Calculated properties

Q: What does optB88-vdW//rev-vdW-DF2 give for COOH on ruthenium(0001) with a chd precoverage of 1.3 per nm² (1.59 nm² cell, chd: 1,3-cyclohexadiene) (remark: the same calculation in rev-vdW-DF2 missed its lab check on clean surfaces; the search may have missed a lower arrangement of the layer; the clean surface's cell may differ in width)?
A: The ΔE_ads relative to the clean surface (positive = weaker adsorption) is -0.07 eV.

Q: What does optB88-vdW//rev-vdW-DF2 give for MoBr4 adsorbed on Si-terminated Mo3Si(110) precovered with 7.4 CH3 per nm² (1.35 nm² cell) (remark: the same calculation in rev-vdW-DF2 missed its lab check on clean surfaces; it may split as it lands; the layer has a lower arrangement that the search missed; it binds differently on the clean surface)?
A: The ΔE_ads relative to the clean surface (positive = weaker adsorption) is 2.91 eV.

Task: estimate the optB88-vdW//rev-vdW-DF2 result for Ir(hfac)(CO)2 adsorbed on Ir(211) precovered with 2.2 Si per nm² (1.82 nm² cell, hfac: hexafluoroacetylacetonate) (remark: the same calculation in rev-vdW-DF2 missed its lab check on clean surfaces; an adsorbed state may be short-lived; it binds differently on the clean surface).
Answer: ΔE_ads relative to the clean surface (positive = weaker adsorption) 0.72 eV

Q: What does r2SCAN+rVV10//rev-vdW-DF2 give for SiH2I2 adsorbed on Si-terminated C54-TiSi2(111) precovered with 3.9 (Cp) per nm² (1.82 nm² cell) (remark: the same calculation in rev-vdW-DF2 missed its lab check on clean surfaces; an adsorbed state may be short-lived; it may split as it lands; a pose with a barely broken bond is lower; the layer has a lower arrangement that the search missed; the clean surface's cell may differ in width; it binds differently on the clean surface)?
A: The ΔE_ads relative to the clean surface (positive = weaker adsorption) is 0.00 eV.

Task: estimate the r2SCAN+rVV10//rev-vdW-DF2 result for NH3 adsorbed on Rh(211) precovered with 9.4 NH per nm² (1.07 nm² cell) (remark: the same calculation in rev-vdW-DF2 missed its lab check on clean surfaces; the slab's lower magnetic state isn't used; it binds differently on the clean surface).
Answer: ΔE_ads relative to the clean surface (positive = weaker adsorption) 0.77 eV

Q: What does rev-vdW-DF2 give for AlH3(N(CH3)3) adsorbed on Al-terminated RuAl(100) precovered with 1.9 dmbd per nm² (1.61 nm² cell, dmbd: 2,3-dimethylbutadiene) (remark: this method missed its lab check on clean surfaces; the clean surface's cell may differ in width)?
A: The ΔE_ads relative to the clean surface (positive = weaker adsorption) is 0.07 eV.

Q: What does r2SCAN+rVV10//rev-vdW-DF2 give for the N2 adsorbate on Mo(110) precovered with acetylacetonate (acac) at an areal density of 2.3 nm⁻² (1.75 nm² cell, acac: acetylacetonate) (remark: the same calculation in rev-vdW-DF2 missed its lab check on clean surfaces; the layer rearranges into a higher form than its reference, and a lower one may exist; the layer has a lower arrangement that the search missed; the clean surface's cell may differ in width)?
A: The ΔE_ads relative to the clean surface (positive = weaker adsorption) is 0.30 eV.

Task: estimate the r2SCAN+rVV10//rev-vdW-DF2 result for a NbCl5 adsorbate on Si-terminated NbSi2(10-12) bearing 9.8 H atoms nm⁻² (1.53 nm² cell) (remark: the same calculation in rev-vdW-DF2 missed its lab check on clean surfaces; the surface itself rearranges; the layer rearranges into a higher form than its reference, and a lower one may exist; it may split as it lands).
Answer: ΔE_ads relative to the clean surface (positive = weaker adsorption) 1.28 eV